Computed values

ωB97M-V//ωB97X-D3(BJ) gives the gas-phase reaction Mo(N(CH3)2)4 + cyclo[CH2SiH2CH2SiH2] → Mo(CH2SiH2CH2SiH2N(CH3)2)(N(CH3)2)3 (second reactant: a molecular model of a carbosilane ring of two Si; surface modeled: a low-k organosilicate) (remark: another of the model's groups binds in the highest saddle, which may lie too low) an Eckart-barrier tunneling enhancement factor at the highest saddle point at 100 °C of 1, an Eckart-barrier tunneling enhancement factor at the highest saddle point at 200 °C of 1, an Eckart-barrier tunneling enhancement factor at the highest saddle point at 300 °C of 1 and an Eckart-barrier tunneling enhancement factor at the highest saddle point at 400 °C of 1.
ωB97M-V//ωB97X-D3(BJ) gives the gas-phase formation of WH(O)2Cl and AlH2Cl from WO2Cl2 and AlH3 via ligand exchange an Eckart-barrier tunneling enhancement factor at the highest saddle point at 100 °C of 1, an Eckart-barrier tunneling enhancement factor at the highest saddle point at 200 °C of 1, an Eckart-barrier tunneling enhancement factor at the highest saddle point at 300 °C of 1 and an Eckart-barrier tunneling enhancement factor at the highest saddle point at 400 °C of 1.
ωB97M-V//ωB97X-D3(BJ) predicts that the homogeneous gas reaction in which Mo(CO)5 oxidatively adds CH3CH2I to afford Mo(C2H5)I(CO)5 has an Eckart-barrier tunneling enhancement factor at the highest saddle point at 100 °C of 1.1, an Eckart-barrier tunneling enhancement factor at the highest saddle point at 200 °C of 1.1, an Eckart-barrier tunneling enhancement factor at the highest saddle point at 300 °C of 1 and an Eckart-barrier tunneling enhancement factor at the highest saddle point at 400 °C of 1.
ωB97M-V//ωB97X-D3(BJ) predicts that the gas-phase abstraction Ru(cymene)(tmm) + OH → Ru(cyclo[C(CH(CH3)2)CHCHC(CH2)CHCH])(tmm) + H2O (cymene: p-cymene, tmm: trimethylenemethane) has an Eckart-barrier tunneling enhancement factor at the highest saddle point at 100 °C of 1, an Eckart-barrier tunneling enhancement factor at the highest saddle point at 200 °C of 1, an Eckart-barrier tunneling enhancement factor at the highest saddle point at 300 °C of 1 and an Eckart-barrier tunneling enhancement factor at the highest saddle point at 400 °C of 1.
ωB97M-V//ωB97X-D3(BJ) gives the gas-phase ligand exchange SiHCl3 + SiH2Cl2 → SiCl4 + SiH3Cl an Eckart-barrier tunneling enhancement factor at the highest saddle point at 100 °C of 1, an Eckart-barrier tunneling enhancement factor at the highest saddle point at 200 °C of 1, an Eckart-barrier tunneling enhancement factor at the highest saddle point at 300 °C of 1 and an Eckart-barrier tunneling enhancement factor at the highest saddle point at 400 °C of 1.
ωB97M-V//ωB97X-D3(BJ) gives the gas-phase reaction Rh(CH2CHCH2)(CO)2 + HI → RhI(CO)2 + CH3CHCH2 an Eckart-barrier tunneling enhancement factor at the highest saddle point at 100 °C of 1, an Eckart-barrier tunneling enhancement factor at the highest saddle point at 200 °C of 1, an Eckart-barrier tunneling enhancement factor at the highest saddle point at 300 °C of 1 and an Eckart-barrier tunneling enhancement factor at the highest saddle point at 400 °C of 1.
ωB97M-V//ωB97X-D3(BJ) gives the gas-phase oxygen transfer Pt(CH3)2(cod) + N2O → PtO(CH3)2(cod) + N2 (cod: 1,5-cyclooctadiene) an Eckart-barrier tunneling enhancement factor at the highest saddle point at 100 °C of 1.3, an Eckart-barrier tunneling enhancement factor at the highest saddle point at 200 °C of 1.2, an Eckart-barrier tunneling enhancement factor at the highest saddle point at 300 °C of 1.1 and an Eckart-barrier tunneling enhancement factor at the highest saddle point at 400 °C of 1.1.
ωB97M-V//ωB97X-D3(BJ) gives InCl3 + Si2H6 → In(SiH3)Cl2 + SiH3Cl (silylation, gas phase) an Eckart-barrier tunneling enhancement factor at the highest saddle point at 100 °C of 1, an Eckart-barrier tunneling enhancement factor at the highest saddle point at 200 °C of 1, an Eckart-barrier tunneling enhancement factor at the highest saddle point at 300 °C of 1 and an Eckart-barrier tunneling enhancement factor at the highest saddle point at 400 °C of 1.
ωB97M-V//ωB97X-D3(BJ) predicts that the homogeneous gas reaction in which RhCl(CO)2 oxidatively adds SiH4 to afford RhH(SiH3)Cl(CO)2 has an Eckart-barrier tunneling enhancement factor at the highest saddle point at 100 °C of 1, an Eckart-barrier tunneling enhancement factor at the highest saddle point at 200 °C of 1, an Eckart-barrier tunneling enhancement factor at the highest saddle point at 300 °C of 1 and an Eckart-barrier tunneling enhancement factor at the highest saddle point at 400 °C of 1.
ωB97M-V//ωB97X-D3(BJ) predicts that the gas-phase formation of NbH(CH3)2Cl2 and CH3SiH2SiH3 from Nb(CH3)3Cl2 and Si2H6 via ligand exchange has an Eckart-barrier tunneling enhancement factor at the highest saddle point at 100 °C of 1, an Eckart-barrier tunneling enhancement factor at the highest saddle point at 200 °C of 1, an Eckart-barrier tunneling enhancement factor at the highest saddle point at 300 °C of 1 and an Eckart-barrier tunneling enhancement factor at the highest saddle point at 400 °C of 1.
ωB97M-V//ωB97X-D3(BJ) gives the formation of MoO(CH3O)(OH)Cl2 from MoO2Cl2 and CH3OH via gas-phase addition an Eckart-barrier tunneling enhancement factor at the highest saddle point at 100 °C of 4, an Eckart-barrier tunneling enhancement factor at the highest saddle point at 200 °C of 2.2, an Eckart-barrier tunneling enhancement factor at the highest saddle point at 300 °C of 1.7 and an Eckart-barrier tunneling enhancement factor at the highest saddle point at 400 °C of 1.5.
ωB97M-V//ωB97X-D3(BJ) predicts that the gas-phase reaction Si(CH3)2(N(CH3)2)2 + cyclo[NHSiH2NHSiH2] → Si(CH3)2(N(CH3)2)(cyclo[NSiH2NHSiH2]) + HN(CH3)2 (second reactant: a molecular model of a silazane ring of two Si; surface modeled: silicon nitride) has an Eckart-barrier tunneling enhancement factor at the highest saddle point at 100 °C of 1, an Eckart-barrier tunneling enhancement factor at the highest saddle point at 200 °C of 1, an Eckart-barrier tunneling enhancement factor at the highest saddle point at 300 °C of 1 and an Eckart-barrier tunneling enhancement factor at the highest saddle point at 400 °C of 1.